DFT results

Calculations on H at a regular Si–Si bond near the interface of SiO₂ on Si₀.₇₅Ge₀.₂₅(001) held at the Si lattice constant by strain (1.5 Å from interface 1 on the Si₀.₇₅Ge₀.₂₅ side) with DFT (r2SCAN) (remark: one site in one model; the passivant doesn't stay bonded at the defect; the defect moves or rebonds away from this site; not checked against measurements) yield a binding energy (positive if bound) relative to interstitial H 8.3 Å into the Si0.75Ge0.25 (Fermi level at the VBM of Si0.75Ge0.25) of 1.08 eV, a binding energy (positive if bound) relative to interstitial H 8.3 Å into the Si0.75Ge0.25 (Fermi level at mid-gap of Si0.75Ge0.25) of 1.29 eV and a binding energy (positive if bound) relative to interstitial H 8.3 Å into the Si0.75Ge0.25 (Fermi level at the CBM of Si0.75Ge0.25) of 1.08 eV.